Compound & Space group & Method & Result \\
\hline
Fr$_2$LiYbCl$_6$ & #225 & r2SCAN+rVV10 & electron DOS mass m$_{de}$ 5.9 m_0; N$_c$ at room temperature 3.6e+20 cm⁻³; effective hole mass 2.4 m_0; hole DOS mass m$_{dh}$ 4.1 m_0; effective density of states in the valence band at room temperature 2.1e+20 cm⁻³; energy separation to the next valence band of the same spin 0.00 eV \\
Na$_3$NiCr$_3$S$_8$ & #166 & r2SCAN meta-GGA & electron DOS mass m$_{de}$ 0.83 m_0; N$_c$ at room temperature 1.9e+19 cm⁻³; separation between the lowest conduction band and the next one of the same spin 0.00 eV; effective hole mass 2.9 m_0; hole DOS mass m$_{dh}$ 4.8 m_0; effective density of states in the valence band at room temperature 2.6e+20 cm⁻³ \\
Sb$_3$NS$_3$ & #176 & r2SCAN+rVV10 & electron DOS mass m$_{de}$ 2.9 m_0; N$_c$ at room temperature 1.2e+20 cm⁻³; CB1–CB2 separation 0.00 eV; effective hole mass 0.26 m_0; hole DOS mass m$_{dh}$ 2.7 m_0; effective density of states in the valence band at room temperature 1.1e+20 cm⁻³ \\
Cs2TeF6 & P-3m1 & r2SCAN meta-GGA & electron DOS mass m$_{de}$ 4.1 m_0; N$_c$ at room temperature 2.1e+20 cm⁻³; CB1–CB2 separation 0.74 eV; effective hole mass 13 m_0; hole DOS mass m$_{dh}$ 22 m_0; effective density of states in the valence band at room temperature 2.5e+21 cm⁻³ \\
BiCrO$_4$ & #65 & r2SCAN+U & electron DOS mass m$_{de}$ 0.58 m_0; N$_c$ at room temperature 1.1e+19 cm⁻³; separation between the lowest conduction band and the next one of the same spin 1.48 eV; effective hole mass 3.3 m_0; hole DOS mass m$_{dh}$ 3.9 m_0; effective density of states in the valence band at room temperature 1.9e+20 cm⁻³ \\
CaCe$_2$Se$_2$F$_4$ & #139 & r2SCAN meta-GGA & electron DOS mass m$_{de}$ 0.96 m_0; N$_c$ at room temperature 2.4e+19 cm⁻³; separation between the lowest conduction band and the next one of the same spin 0.15 eV; effective hole mass 4.2 m_0; hole DOS mass m$_{dh}$ 4.7 m_0; effective density of states in the valence band at room temperature 2.5e+20 cm⁻³ \\
Na$_3$Sc$_3$SnO$_8$ & #166 & r2SCAN meta-GGA & electron DOS mass m$_{de}$ 0.58 m_0; N$_c$ at room temperature 1.1e+19 cm⁻³; CB1–CB2 separation 0.92 eV; effective hole mass 3.8 m_0; hole DOS mass m$_{dh}$ 10 m_0; effective density of states in the valence band at room temperature 8.3e+20 cm⁻³ \\
CaSi$_7$N$_{10}$ & #7 & r2SCAN meta-GGA & electron DOS mass m$_{de}$ 0.57 m_0; N$_c$ at room temperature 1.1e+19 cm⁻³; CB1–CB2 separation 0.54 eV; effective hole mass 3.5 m_0; hole DOS mass m$_{dh}$ 5.5 m_0; effective density of states in the valence band at room temperature 3.3e+20 cm⁻³ \\
KMoCl$_6$ & #8 & r2SCAN+U+rVV10 & electron DOS mass m$_{de}$ 2.6 m_0; N$_c$ at room temperature 1.1e+20 cm⁻³; separation between the lowest conduction band and the next one of the same spin 0.12 eV; effective hole mass 25 m_0; hole DOS mass m$_{dh}$ 12 m_0; effective density of states in the valence band at room temperature 1e+21 cm⁻³ \\
YFePoO$_6$ & #163 & r2SCAN+U & electron DOS mass m$_{de}$ 1.0 m_0; N$_c$ at room temperature 2.6e+19 cm⁻³; separation between the lowest conduction band and the next one of the same spin 0.03 eV; effective hole mass 8.5 m_0; hole DOS mass m$_{dh}$ 10 m_0; effective density of states in the valence band at room temperature 7.9e+20 cm⁻³ \\
RbK2AlP2 & Ibam, orthorhombic & r2SCAN+rVV10 & electron DOS mass m$_{de}$ 0.26 m_0; N$_c$ at room temperature 3.3e+18 cm⁻³; CB1–CB2 separation 1.02 eV; effective hole mass 1.0 m_0; hole DOS mass m$_{dh}$ 1.3 m_0; effective density of states in the valence band at room temperature 3.8e+19 cm⁻³ \\
Rb$_2$ZnBr$_4$ & #14 & r2SCAN+rVV10 & electron DOS mass m$_{de}$ 0.37 m_0; N$_c$ at room temperature 5.8e+18 cm⁻³; CB1–CB2 separation 0.73 eV; effective hole mass 2.5 m_0; hole DOS mass m$_{dh}$ 3.9 m_0; effective density of states in the valence band at room temperature 1.9e+20 cm⁻³ \\
PaTeClO$_6$ & #74 & r2SCAN meta-GGA & electron DOS mass m$_{de}$ 1.6 m_0; N$_c$ at room temperature 4.9e+19 cm⁻³; CB1–CB2 separation 0.52 eV; effective hole mass 4.7 m_0; hole DOS mass m$_{dh}$ 8.2 m_0; effective density of states in the valence band at room temperature 5.9e+20 cm⁻³ \\
RbPbI$_2$F & #123 & r2SCAN+rVV10 & electron DOS mass m$_{de}$ 0.92 m_0; N$_c$ at room temperature 2.2e+19 cm⁻³; CB1–CB2 separation 0.00 eV; effective hole mass 0.20 m_0; hole DOS mass m$_{dh}$ 0.21 m_0; effective density of states in the valence band at room temperature 2.4e+18 cm⁻³ \\
Na2TlMnCl6 & R3 & r2SCAN+U+rVV10 & electron DOS mass m$_{de}$ 1.8 m_0; N$_c$ at room temperature 6.2e+19 cm⁻³; separation between the lowest conduction band and the next one of the same spin 0.03 eV; effective hole mass 5.4 m_0; hole DOS mass m$_{dh}$ 4.5 m_0; effective density of states in the valence band at room temperature 2.4e+20 cm⁻³ \\
TlSmP2Se6 & P21 & r2SCAN+rVV10 & electron DOS mass m$_{de}$ 1.4 m_0; N$_c$ at room temperature 4e+19 cm⁻³; CB1–CB2 separation 0.35 eV; effective hole mass 1.2 m_0; hole DOS mass m$_{dh}$ 1.6 m_0; effective density of states in the valence band at room temperature 4.8e+19 cm⁻³ \\
RbK2Au3Sb2 & R-3m & r2SCAN+rVV10 & electron DOS mass m$_{de}$ 0.31 m_0; N$_c$ at room temperature 4.4e+18 cm⁻³; CB1–CB2 separation 0.74 eV; effective hole mass 0.45 m_0; hole DOS mass m$_{dh}$ 2.4 m_0; effective density of states in the valence band at room temperature 9.5e+19 cm⁻³ \\
CsMgTiF$_6$ & #74 & r2SCAN+U & electron DOS mass m$_{de}$ 9.5 m_0; N$_c$ at room temperature 7.4e+20 cm⁻³; separation between the lowest conduction band and the next one of the same spin 0.09 eV; opposite-spin CB edge relative to the overall CB minimum 0.63 eV; effective hole mass 37 m_0; hole DOS mass m$_{dh}$ 21 m_0 \\
ordered Rb$_{0.5}$K$_{0.5}$AsS$_2$ & #5 & r2SCAN+rVV10 & electron DOS mass m$_{de}$ 1.2 m_0; N$_c$ at room temperature 3.2e+19 cm⁻³; CB1–CB2 separation 0.06 eV; effective hole mass 4.1 m_0; hole DOS mass m$_{dh}$ 7.9 m_0; effective density of states in the valence band at room temperature 5.5e+20 cm⁻³ \\
Y$_5$Pa$_2$O$_{12}$ & #12 & r2SCAN meta-GGA & electron DOS mass m$_{de}$ 13 m_0; N$_c$ at room temperature 1.1e+21 cm⁻³; separation between the lowest conduction band and the next one of the same spin 0.00 eV; opposite-spin CB edge relative to the overall CB minimum 0.05 eV; effective hole mass 11 m_0; hole DOS mass m$_{dh}$ 8.8 m_0 \\
RaClF & #129 & r2SCAN+rVV10 & electron DOS mass m$_{de}$ 0.57 m_0; N$_c$ at room temperature 1.1e+19 cm⁻³; CB1–CB2 separation 0.16 eV; effective hole mass 2.5 m_0; hole DOS mass m$_{dh}$ 2.7 m_0; effective density of states in the valence band at room temperature 1.1e+20 cm⁻³ \\
CsPbBiI$_6$ & #149 & r2SCAN+rVV10 & electron DOS mass m$_{de}$ 2.5 m_0; N$_c$ at room temperature 9.9e+19 cm⁻³; CB1–CB2 separation 0.08 eV; effective hole mass 4.6 m_0; hole DOS mass m$_{dh}$ 5.1 m_0; effective density of states in the valence band at room temperature 2.9e+20 cm⁻³ \\
Ca$_2$MnP$_2$ & #72 & r2SCAN meta-GGA & electron DOS mass m$_{de}$ 0.76 m_0; N$_c$ at room temperature 1.7e+19 cm⁻³; separation between the lowest conduction band and the next one of the same spin 0.03 eV; effective hole mass 1.6 m_0; hole DOS mass m$_{dh}$ 2.7 m_0; effective density of states in the valence band at room temperature 1.1e+20 cm⁻³ \\
Bi2OSe2 & Cmc21 & r2SCAN+rVV10 & electron DOS mass m$_{de}$ 0.57 m_0; N$_c$ at room temperature 1.1e+19 cm⁻³; CB1–CB2 separation 0.41 eV; effective hole mass 0.67 m_0; hole DOS mass m$_{dh}$ 1.0 m_0; effective density of states in the valence band at room temperature 2.6e+19 cm⁻³ \\
ZnScAlS$_4$ & #74 & r2SCAN meta-GGA & electron DOS mass m$_{de}$ 0.40 m_0; N$_c$ at room temperature 6.4e+18 cm⁻³; CB1–CB2 separation 0.71 eV; effective hole mass 0.63 m_0; hole DOS mass m$_{dh}$ 0.89 m_0; effective density of states in the valence band at room temperature 2.1e+19 cm⁻³ \\
KLiPaCl$_6$ & #163 & r2SCAN+rVV10 & electron DOS mass m$_{de}$ 30 m_0; N$_c$ at room temperature 4e+21 cm⁻³; separation between the lowest conduction band and the next one of the same spin 0.00 eV; opposite-spin CB edge relative to the overall CB minimum 0.33 eV; hole DOS mass m$_{dh}$ 28 m_0; effective density of states in the valence band at room temperature 3.6e+21 cm⁻³ \\
NaBiCoF6 & P-31c & r2SCAN+U & electron DOS mass m$_{de}$ 28 m_0; N$_c$ at room temperature 3.7e+21 cm⁻³; separation between the lowest conduction band and the next one of the same spin 0.00 eV; effective hole mass 22 m_0; hole DOS mass m$_{dh}$ 15 m_0; effective density of states in the valence band at room temperature 1.5e+21 cm⁻³ \\
C$_{24}$H$_{24}$N$_2$O$_2$ & #2 & r2SCAN+rVV10 & electron DOS mass m$_{de}$ 3.1 m_0; N$_c$ at room temperature 1.4e+20 cm⁻³; CB1–CB2 separation 0.69 eV; effective hole mass 3.5 m_0; hole DOS mass m$_{dh}$ 4.3 m_0; effective density of states in the valence band at room temperature 2.2e+20 cm⁻³ \\
Gd$_3$ONSe$_2$ & #12 & r2SCAN meta-GGA & electron DOS mass m$_{de}$ 1.5 m_0; N$_c$ at room temperature 4.8e+19 cm⁻³; separation between the lowest conduction band and the next one of the same spin 0.05 eV; effective hole mass 1.6 m_0; hole DOS mass m$_{dh}$ 2.8 m_0; effective density of states in the valence band at room temperature 1.2e+20 cm⁻³ \\
C$_{18}$H$_{32}$CuN$_2$O$_{16}$ & #2 & r2SCAN+rVV10 & electron DOS mass m$_{de}$ 13 m_0; N$_c$ at room temperature 1.1e+21 cm⁻³; separation between the lowest conduction band and the next one of the same spin 0.68 eV; opposite-spin CB edge relative to the overall CB minimum 0.68 eV; hole DOS mass m$_{dh}$ 15 m_0; effective density of states in the valence band at room temperature 1.4e+21 cm⁻³ \\
Sc$_2$O$_2$Se & #164 & r2SCAN meta-GGA & electron DOS mass m$_{de}$ 1.3 m_0; N$_c$ at room temperature 3.6e+19 cm⁻³; CB1–CB2 separation 1.33 eV; effective hole mass 0.61 m_0; hole DOS mass m$_{dh}$ 1.7 m_0; effective density of states in the valence band at room temperature 5.4e+19 cm⁻³ \\
BaSrMnS3 & Pnma & r2SCAN+rVV10 & electron DOS mass m$_{de}$ 0.64 m_0; N$_c$ at room temperature 1.3e+19 cm⁻³; separation between the lowest conduction band and the next one of the same spin 0.14 eV; effective hole mass 9.8 m_0; hole DOS mass m$_{dh}$ 7.0 m_0; effective density of states in the valence band at room temperature 4.7e+20 cm⁻³ \\